NH2/NH-terminated β-Si3N4(0001) (6.0 and 6.0 nm⁻², respectively), reaction N-H* + TiBr4 → N-TiBr3* + HBr (first ligand exchange), 1.50 nm² cell; transition-state theory on rev-vdW-DF2//r²SCAN+rVV10 (remark: r2SCAN+rVV10 missed its lab check on barriers; a lower path may exist); log10 of the reaction rate per free site (s⁻¹) from the gas phase at 1 Torr and 100 °C -1.6; log10 of the reaction rate per free site (s⁻¹) from the gas phase at 1 Torr and 200 °C -1.3; log10 of the reaction rate per free site (s⁻¹) from the gas phase at 1 Torr and 300 °C -1.1; log10 of the reaction rate per free site (s⁻¹) from the gas phase at 1 Torr and 400 °C -1.0; lg(k/s⁻¹) from an intermediate at 100 °C 1.8; lg(k/s⁻¹) from an intermediate at 200 °C 4.1